{"compound": "solid Mg2(C8H17N2)4 (C8H17N2 has SMILES CC[N-]C(C)=NC(C)(C)C)", "system": "P21/c molecular crystal, primitive cell of 4 formula units, disorder represented by an ordered model", "method": "rev-vdW-DF2", "average Mg–N bond length [Å]": 2.170, "mean ligand-bridged Mg–Mg distance [Å]": 3.016, "closest approach of hydrogen atoms in different molecules [Å]": 2.20, "closest approach of carbon and hydrogen atoms in different molecules [Å]": 2.83, "closest approach of carbon atoms in different molecules [Å]": 3.58}